Calculated properties

nitrogen-deficient layered hexagonal Al0.75Sc0.25N (no buckling allowed) with Be at a cation fraction of 6.25% compensated by vacancies at 2.08% of the nitrogen positions, zero external stress, random alloy modelled by one Al33Sc12Be3N47 SQS
functional: DFT (PBEsol)
remark: not checked against measurements
energy relative to the wurtzite phase: 81.7 meV per formula unit

AlN constrained to the flat-layered hexagonal structure with In (8.33% of total cations) segregated to every second cation layer along [0001], no external stress, supercell composition Al44In4N48
functional: DFT-LDA
remark: not checked against measurements
energy relative to the wurtzite phase: 248.0 meV per formula unit

rs-GaN doped with 12.5% O (anion-site basis) and containing 4.17% compensating cation vacancies (cation-site basis), no external stress, supercell composition Ga46N42O6
functional: DFT (PBEsol)
remark: the same calculation in r2SCAN+rVV10 missed its lab check
energy relative to the wurtzite phase: 732.3 meV per formula unit

h-ZnO (layers fixed flat) with 25% Mg on the cation sublattice in fully substituted c-axis columns, no external stress, supercell composition Zn36Mg12O48
functional: DFT-LDA
remark: not checked against measurements
energy relative to the wurtzite phase: 71.2 meV per formula unit

rock salt AlN with Zn on 12.5% of the cation sites and Zr on 12.5% of the cation sites, stress-free, one quasi-random Al36Zn6Zr6N48 cell
functional: r2SCAN+rVV10
remark: this method missed its lab check
energy relative to the wurtzite phase: 270.2 meV per formula unit

AlN, layered hexagonal structure, planar layers (constrained), at zero stress
functional: HSE06 on r2SCAN+rVV10 geometries
remark: not checked against measurements
energy relative to the wurtzite phase: 215.9 meV per formula unit

sphalerite-type Al0.67Sc0.33N with 2.08% Be occupancy of the cation sites and 2.08% O occupancy of the anion sites, zero external stress, random alloy modelled by one Al31Sc16BeN47O SQS
functional: r2SCAN meta-GGA
remark: not checked against measurements
energy relative to the wurtzite phase: 103.6 meV per formula unit

rock salt Al0.67Sc0.33N with Gd on 2.08% of the cation sites, stress-free, one quasi-random Al31Sc16GdN48 cell
functional: DFT (PBEsol)
remark: the same calculation in r2SCAN+rVV10 missed its lab check
energy relative to the wurtzite phase: 49.8 meV per formula unit

Y-doped rocksalt Zn0.67Mg0.33O with Y on 8.33% of cation sites and charge-compensating cation vacancies on 4.17%, zero external stress, random alloy modelled by one Zn26Mg16Y4O48 SQS
functional: DFT-LDA
remark: the same calculation in r2SCAN+rVV10 missed its lab check
energy relative to the wurtzite phase: -19.6 meV per formula unit

rocksalt-structured AlN with substitutional Gd at a cation fraction of 8.33%, zero external stress, random alloy modelled by one Al44Gd4N48 SQS
functional: HSE06 on r2SCAN+rVV10 geometries
remark: the same calculation in r2SCAN+rVV10 missed its lab check
energy relative to the wurtzite phase: 373.6 meV per formula unit

NaCl-type GaN with 4.17% Li and 8.33% Zr substitution on the cation sublattice, zero external stress, random alloy modelled by one Ga42Zr4Li2N48 SQS
functional: DFT-LDA
remark: the same calculation in r2SCAN+rVV10 missed its lab check
energy relative to the wurtzite phase: 644.9 meV per formula unit

layered hexagonal (held flat) AlN with Ca on 25% of the cation sites and Ta on 12.5% of the cation sites, stress-free, one quasi-random Al30Ca12Ta6N48 cell
functional: DFT (PBEsol)
remark: not checked against measurements
energy relative to the wurtzite phase: 115.5 meV per formula unit

Al0.67Sc0.33N in the flat-layer P6_3/mmc-type hexagonal structure (planarity imposed), with Mg on 2.08% and Hf on 2.08% of cation sites, zero external stress, random alloy modelled by one Al30Sc16HfMgN48 SQS
functional: r2SCAN+rVV10
remark: not checked against measurements
energy relative to the wurtzite phase: 62.4 meV per formula unit

zinc blende GaN doped with 2.08% B on the cation sites, zero external stress, random alloy modelled by one Ga47BN48 SQS
functional: DFT-LDA
remark: not checked against measurements
energy relative to the wurtzite phase: 9.2 meV per formula unit

layered hexagonal (held flat) AlN with Dy on 16.7% of the cation sites, stress-free, one quasi-random Al40Dy8N48 cell
functional: DFT-LDA
remark: not checked against measurements
energy relative to the wurtzite phase: 204.6 meV per formula unit

zinc blende GaN with Zn on 8.33% of the cation sites and Si on 8.33% of the cation sites, stress-free, one quasi-random Ga40Zn4Si4N48 cell
functional: HSE06 on r2SCAN+rVV10 geometries
remark: not checked against measurements
energy relative to the wurtzite phase: -9.2 meV per formula unit